formula, symmetry, case, functional, result
NiRu₂Ga₃, "Cmmm, No. 65", -, r2SCAN, interband ε2 averaged over 800–2500 nm 21
ZnBeTe₂, "R3m, No. 160", -, r2SCAN+rVV10, principal component of the electric field gradient at the zinc site -0.055 ×10²¹ V/m²; quadrupole asymmetry parameter for zinc 0.00; Zn NQCC (absolute value) 0.162 MHz; highest pure quadrupole resonance frequency of zinc 0.049 MHz; principal component of the electric field gradient at the beryllium site -0.042 ×10²¹ V/m²; quadrupole asymmetry parameter for beryllium 0.00
NbNi₁₅Sb₄, "P4/mmm, No. 123", -, r2SCAN, DOS at the Fermi level (SOC included) 0.72 per eV per atom
MgVIr₂, "P4/mmm, No. 123", -, r2SCAN, reflectance at 450 nm 56 %; reflectance at 550 nm 54 %; reflectance at 633 nm 55 %; reflectance at 650 nm 56 %
Na₃In₃OsO₈, "R3̄m, No. 166", -, r2SCAN, computed direct band gap 0.40 eV; computed fundamental gap including spin–orbit effects 0.00 eV
LiPd₃Ga, "Cmcm, No. 63", -, r2SCAN, electron occupation of the 4d subshell per palladium atom 9.4; centroid of the occupied Pd 4d PDOS (EF = 0) -2.99 eV; electron occupation of the 4s subshell per gallium atom 1.2; centroid of the occupied Ga 4s PDOS (EF = 0) -7.16 eV; electron occupation of the 4p subshell per gallium atom 2.2; centroid of the occupied Ga 4p PDOS (EF = 0) -3.71 eV
Li₅PaS₅, "C2/m, No. 12", -, r2SCAN, effective mass of electrons 8.20 mₑ
Ni₈ZnGe₂, "Immm, No. 71", -, r2SCAN, interband imaginary permittivity ε″ at 0.5 eV 88; interband imaginary permittivity ε″ at 0.75 eV 62; interband imaginary permittivity ε″ at 1 eV 56; interband imaginary permittivity ε″ at 1.25 eV 42; interband imaginary permittivity ε″ at 1.5 eV 31; interband imaginary permittivity ε″ at 2 eV 16
Mn₂Zr₃S₈, "C2/m, No. 12", -, r2SCAN, shear modulus 28.0 GPa; tensile modulus 72.4 GPa; Poisson's ratio σ 0.29; crystallographic density Dx 3.76 g/cm^3; bulk modulus (K) 54.1 GPa; universal anisotropy index A^U 1.1
V15MoFe4, P4/mmm, -, r2SCAN, V 3d projected DOS at the Fermi level (states/eV per V atom) 0.87; Mo 4d projected DOS at the Fermi level (states/eV per Mo atom) 0.45; Fe 3d projected DOS at the Fermi level (states/eV per Fe atom) 0.48
SrIrGa, C2/m, -, r2SCAN, nearest-neighbour bond length d(Ir–Ga) 2.50 Å; nearest-neighbour bond length d(Sr–Ir) 3.21 Å
Ti₅TaRu₆, "Immm, No. 71", 99Ru Mössbauer parameters, r2SCAN, mean IS (vs. metallic Ru) 0.02 mm/s
LaPtAu, "C2/m, No. 12", -, r2SCAN, La 5d projected DOS at the Fermi level (states/eV per La atom) 0.76; La 4f projected DOS at the Fermi level (states/eV per La atom) 0.076; Pt 5d projected DOS at the Fermi level (states/eV per Pt atom) 0.21; Au 5d projected DOS at the Fermi level (states/eV per Au atom) 0.054
Rb₂SnSe₂S, "P1̄, No. 2", -, r2SCAN+rVV10 shifted to the HSE06 gap, "absorption threshold for vertical transitions at α = 1 μm⁻¹ 3.10 eV; computed optical absorption onset relative to Eg 0.19 eV; absorption threshold for vertical transitions at α = 10 μm⁻¹ 3.52 eV; linear absorption coefficient (direct transitions, 589 nm) 0.00 per μm; ideal solar cell efficiency for a 0.5 μm thick absorber with direct absorption only 3.5 %"
Ag₃Mg₂P₅O₁₆, "P2/c, No. 13", -, r2SCAN, mean atoms-in-molecules (AIM) basin volume for Ag 20.6 Å^3; mean atoms-in-molecules (AIM) basin volume for Mg 4.7 Å^3; mean atoms-in-molecules (AIM) basin volume for P 2.8 Å^3; mean atoms-in-molecules (AIM) basin volume for O 15.1 Å^3
LiFe(SO₄)(OH), "P2₁/c, No. 14", -, r2SCAN+U, electron occupation of the 2p subshell per oxygen atom 5.0; occupied O 2p band center relative to the valence band maximum -4.87 eV